DFT results

1. Mo2N (dimolybdenum nitride) (I41/amd), vacancy-mediated migration of Ti, on Mo's site, paired with a vacancy of Mo: optB86b-vdW on r2SCAN geometries (remark: not checked against measurements; the host's order may not be its lowest; the perfect host can distort, which makes this less sure; a lower path may be missing; activation energies built on it missed their lab check) migration barrier within the (001) plane 2.57 eV, upper bound on the barrier to 3D long-range migration, Em 2.63 eV, energy of the highest solute–vacancy exchange transition state above the lowest-energy solute–vacancy pair 2.22 eV
2. product complex of the gas-phase abstraction Pt(acac)2 + OH → Pt(CH3C(O)CHC(CH2)O)(acac) + H2O, doublet; acac: acetylacetonate: ωB97X-D3(BJ) ΔS with respect to the free reactants at 298 K and 1 bar -104.1 J/(mol K), net Hirshfeld charge on the first reactant moiety 0.24 e, total spin population on the atoms of the first reactant 1.00
3. SiH2I2_ads → SiHI2_ads + H_ads on silicon-terminated tetragonal WSi2(112): rev-vdW-DF2 (remark: this method missed its lab check) transition-state energy relative to the adsorbed reactant 0.18 eV, transition-state energy referenced to the vapour-phase reactant -0.45 eV
4. gas-phase dissociative electron attachment e⁻ + Ti(NH2)2(NMe2)2 → Ti(NH2)(NMe2)2 + NH2⁻: r2SCAN-D4//ωB97X-D3(BJ) (remark: not checked against measurements) reaction threshold energy from thermochemistry at 0 K 3.22 eV
5. amorphous SiBCN with 8% H (modelled as Si28B24N54C8H10), reaction B-N + H2 → B-H + H-N of one molecule with one B-N bond, at one 1.44 Å bond picked for a low product, with the attacked B bonded to 2 N and 1 C, and the leaving N to 1 H and 2 B at angles of 104° and 114° to the bond, at the transition state: r2SCAN+rVV10 (remark: the glass is a bond-switching model; a higher saddle may lie on the way) Bader atomic charge Q of the attacked boron centre 2.09 e, q_Bader(leaving N) -1.84 e, AIM charge on the attacking hydrogen atom from the reactant molecule -0.43 e, net Bader charge on the transferring H 0.31 e
6. the aqueous equilibrium [In(H2O)6]³⁺ + C7H6N2 ⇌ [In(C7H6N2)(H2O)5]³⁺ + H2O, ligand, in any protonation state: benzimidazole: r2SCAN-D4/SMD//B3LYP-D4 with 12 explicit outer waters (remark: the same calculation in ωB97M-V/SMD missed its lab check; the method's mean absolute error on like measurements is 1.9 log units) log10 of the complex formation constant at 25 °C 3.1
7. a-HfO2 (6.7 OH/nm²), reaction O-H* + HfCl4 → O-HfCl3* + HCl at a full inhibitor layer of butanethiol (bound by BuSH + OH* → C4H9S* + H2O; 3.3 per nm²), 1.19 nm² cell, gas at 10 Pa: transition-state theory on r2SCAN+rVV10 (remark: not checked against measurements; from a constrained structure, not a true saddle; one patch of a glass that a learned potential made; with estimated vibrations) log10 of the net turnover frequency in s⁻¹ at 150 °C, neglecting competing reactions 4.0, log10 of the net turnover frequency in s⁻¹ at 250 °C, neglecting competing reactions 4.1, log10 of the net turnover frequency in s⁻¹ at 350 °C, neglecting competing reactions 4.0
8. gaseous NbI3: PBE0-D3(BJ) molecular dipole moment 0.93 D, E_HOMO -6.18 eV, theoretical HOMO–LUMO gap 2.49 eV, E_ZPVE 4.7 kJ/mol, standard molar entropy at 298 K 404 J/(mol K), harmonic frequency of the strongest IR band 236 1/cm